Simulation summary

P4/nmm Ba2OTe(001) on P21/c TaON(100); r²SCAN+rVV10 with HSE06 band edges; valence band offset ΔE_v (positive if lower in TaON) 2.06 eV; conduction band offset ΔE_c (positive if lower in TaON) 1.40 eV